{"formula": "gadolinium-doped HfO2 in the polar Pca2_1 phase, Gd on 6.25% of cation sites with compensating V_O on 1.56% of O sites", "case": "biaxially strained (+3%) (111) film, one Hf30Gd2O63 special quasi-random supercell, monodomain state, direction 1 the long axis and direction 3 the polar axis, with P measured from fluorite", "xc": "r²SCAN", "remark": "not checked against measurements", "piezoelectric coefficient e31 [C m⁻²]": -6.00, "piezoelectric coefficient e32 [C m⁻²]": -3.51, "piezoelectric coefficient e15 [C m⁻²]": -0.78, "piezoelectric coefficient e24 [C m⁻²]": 0.57}
{"formula": "Te-substituted Pca2₁ HfO2, 12.5% of cation sites", "case": "σ = 0, Hf28Te4O64 SQS (one configuration), monodomain, direction 1 = longest axis, direction 3 = +P defined from the fluorite structure", "xc": "GGA-PBEsol", "remark": "not checked against measurements", "piezoelectric coefficient e31 [C m⁻²]": -1.58, "piezoelectric coefficient e32 [C m⁻²]": -1.17, "piezoelectric coefficient e15 [C m⁻²]": -0.38, "piezoelectric coefficient e24 [C m⁻²]": 0.56}
{"formula": "wurtzite GaN with Ca on 33.3% of the cation sites and Nb on 16.7% of the cation sites", "case": "stress-free, one quasi-random Ga24Ca16Nb8N48 cell, single domain", "xc": "HSE", "remark": "not checked against measurements", "piezoelectric coefficient e31 [C m⁻²]": -0.28, "piezoelectric coefficient e15 [C m⁻²]": -0.16, "clamped-film piezoelectric coefficient e31,f [C m⁻²]": -0.36}
{"formula": "scandium-doped ZrO2 in the polar Pca2_1 phase, Sc on 6.25% of cation sites with compensating V_O on 1.56% of O sites", "case": "biaxially strained (-2%) (001) film, one Zr30Sc2O63 special quasi-random supercell, monodomain state, direction 1 the long axis and direction 3 the polar axis, with P measured from fluorite", "xc": "r²SCAN", "remark": "not checked against measurements", "piezoelectric coefficient e31 [C m⁻²]": -0.68, "piezoelectric coefficient e32 [C m⁻²]": -1.78, "piezoelectric coefficient e15 [C m⁻²]": -0.04, "piezoelectric coefficient e24 [C m⁻²]": 0.85}
{"formula": "wurtzite-type ZnS with calcium substituted on 16.7% of the cation sites", "case": "no applied stress, one SQS realization with cell contents Zn40Ca8S48, uniformly poled (one domain)", "xc": "GGA-PBEsol", "remark": "not checked against measurements", "piezoelectric coefficient e31 [C m⁻²]": -0.26, "piezoelectric coefficient e15 [C m⁻²]": -0.16, "clamped-film piezoelectric coefficient e31,f [C m⁻²]": -0.67}